formula & symmetry & method & result & lab value \\
\hline
KCsSi2 & #142 & r2SCAN+rVV10 & crystal density 2.82 g/cm3; formation energy with respect to competing phases 29 meV/atom; energy of cohesion 2.97 eV/atom & - \\
TlCd3Zr3LiB4 & #156 & DFT (r2SCAN) & crystal density 7.45 g/cm3; formation energy with respect to competing phases 69 meV/atom; energy of cohesion 4.62 eV/atom; DOS at the Fermi level 0.27 per eV per atom & - \\
Zn2SiO4-V & #74 & DFT (r2SCAN) & crystal density 5.35 g/cm3; formation energy with respect to competing phases 83 meV/atom; energy of cohesion 4.89 eV/atom & density = 5.34 g/cm³ (beta (modified spinel)) \\
Mg2GeSiN4 & #31 & DFT (r2SCAN) & crystal density 3.83 g/cm3; formation energy with respect to competing phases 55 meV/atom; energy of cohesion 4.89 eV/atom & - \\
Pt2RhRu7 & #160 & DFT (r2SCAN) & crystal density 14.35 g/cm3; formation energy with respect to competing phases 15 meV/atom; energy of cohesion 6.09 eV/atom; DOS at the Fermi level 1.00 per eV per atom & - \\
Re4Zn3Si5O6N10 & #6 & DFT (PBEsol) & crystal density 8.07 g/cm3; formation energy with respect to competing phases 110 meV/atom & - \\
TiGeF6 & P1 & DFT (r2SCAN) & crystal density 3.36 g/cm3; formation energy with respect to competing phases -14 meV/atom; energy of cohesion 4.83 eV/atom & - \\
AlCu2Sr2 & #71 & DFT (r2SCAN) & crystal density 4.37 g/cm3; formation energy with respect to competing phases 60 meV/atom; energy of cohesion 3.14 eV/atom; DOS at the Fermi level 0.55 per eV per atom & - \\
InBi4Te7 & #164 & r2SCAN+rVV10 & crystal density 7.50 g/cm3; formation energy with respect to competing phases 19 meV/atom; energy of cohesion 2.81 eV/atom; DOS at the Fermi level 0.33 per eV per atom & - \\
VAgP2Se6 & #1 & r2SCAN+rVV10 & crystal density 4.91 g/cm3; formation energy with respect to competing phases -24 meV/atom; energy of cohesion 3.51 eV/atom & - \\
MnNi15O16 & #71 & r2SCAN+U & crystal density 6.68 g/cm3; formation energy with respect to competing phases 5 meV/atom & - \\
Ge3As2Te6 & #8 & rev-vdW-DF2 & crystal density 5.99 g/cm3; formation energy with respect to competing phases 22 meV/atom & Ge3As2Te6 (trigonal, R-3m): density = 6.29 g/cm³ (X-ray density) \\